Sc8PdIn3 (space group P63mc, No. 186)
functional: r²SCAN
electronic density of states at the Fermi level N(E_F): 0.49 per eV per atom

Co5RuAl6 (space group Cmmm, No. 65)
functional: r²SCAN
minimum cobalt–aluminum bond distance d_min: 2.44 Å
minimum ruthenium–aluminum bond distance d_min: 2.49 Å

AgCr2PaO8 (space group I-4m2, No. 119)
functional: r²SCAN
Pa 5f PDOS per atom integrated over occupied states: 1.5
occupied Pa 5f band centre relative to the VBM: -3.68 eV
O 2p PDOS per atom integrated over occupied states: 4.7
occupied O 2p band centre relative to the VBM: -4.32 eV

InNb3(PO4)6 (space group R3, No. 146)
functional: r2SCAN+SOC
valence-band spin splitting Δ_v: 12 meV
VB spin-splitting coefficient α: 0.20 eV Å
CB spin splitting: 3 meV
k-linear conduction-band spin-splitting coefficient: 0.06 eV Å